First-principles data

YDy in #187, ε = +2.4% along [0001], all other strain components zero by LDA -> density of states within about 0.2 eV of the Fermi energy 5.955 states/eV per atom, average Fermi velocity 0.756 10⁵ m/s, spin polarization around the Fermi energy -72.10 %, largest on-site spin moment 4.599 Bohr magnetons, strain-induced change in total energy 4.115 meV atom⁻¹, stress along the uniaxial loading direction (positive for tension) 1.877 GPa
Hg$_{2}$Ca$_{3}$ in #127, biaxially strained by -0.75% in the (110) plane by r²SCAN (remark: doubtful) -> density of states within about 0.2 eV of the Fermi energy 0.769 states/eV per atom
Cu$_{2}$Au in #164 by LAK -> density of states within about 0.2 eV of the Fermi energy 0.277 states/eV per atom, average Fermi velocity 11.47 10⁵ m/s
ReW in #221, external pressure of 16 GPa by LDA -> density of states within about 0.2 eV of the Fermi energy 0.816 states/eV per atom
LaTiAl2O6 in R32, at 7.5 GPa by LAK -> density of states within about 0.2 eV of the Fermi energy 0.251 states/eV per atom, spin polarization around the Fermi energy 100 %, largest on-site spin moment 0.971 Bohr magnetons
HfTiSi2 in Cmmm by GGA-PBE -> density of states within about 0.2 eV of the Fermi energy 0.533 states/eV per atom
ZrTa4C5 in R-3m by r²SCAN -> density of states within about 0.2 eV of the Fermi energy 0.268 states/eV per atom
Hf$_{2}$GeSiTe$_{2}$ in #115, biaxially strained by +1% in the (001) plane by GGA-PBEsol (remark: doubtful) -> density of states within about 0.2 eV of the Fermi energy 0.120 states/eV per atom, strain-induced change in total energy 1.839 meV atom⁻¹, half-trace of the in-plane stress tensor (compression negative) 0.667 GPa
InAuO$_{2}$ in #99 by r²SCAN+D3(BJ) -> density of states within about 0.2 eV of the Fermi energy 0.474 states/eV per atom, average Fermi velocity 5.157 10⁵ m/s
Pd$_{3}$CoFe$_{3}$ in #44, same cell size and shape as Fe$_{3}$CoNi$_{3}$ by LDA -> density of states within about 0.2 eV of the Fermi energy 1.470 states/eV per atom, spin polarization around the Fermi energy 15.00 %, largest on-site spin moment 2.394 Bohr magnetons
omega-phase Zr by GGA-PBEsol -> density of states within about 0.2 eV of the Fermi energy 0.953 states/eV per atom, average Fermi velocity 3.347 10⁵ m/s
ordered NbAs$_{0.25}$P$_{0.75}$ in #5 by revTPSS -> density of states within about 0.2 eV of the Fermi energy 0.124 states/eV per atom
Al$_{2}$Ti$_{4}$CN in #164, biaxially strained by -1% in the (0001) plane by GGA-PBE -> density of states within about 0.2 eV of the Fermi energy 0.449 states/eV per atom, strain-induced change in total energy 2.628 meV atom⁻¹, half-trace of the in-plane stress tensor (compression negative) -3.142 GPa
Sr2TiRuO6 in P4/mmm, -0.75% biaxial strain in the (001) plane by LDA -> density of states within about 0.2 eV of the Fermi energy 0.395 states/eV per atom
ordered Hf$_{0.25}$Zr$_{0.75}$Si in #6, strained +3.6% in shear between [100] and [010] by GGA-PBEsol -> density of states within about 0.2 eV of the Fermi energy 0.259 states/eV per atom, strain-induced change in total energy 5.965 meV atom⁻¹, τ 3.077 GPa
Cd$_{2}$CaS$_{3}$ in #65 by LDA -> density of states within about 0.2 eV of the Fermi energy 0.197 states/eV per atom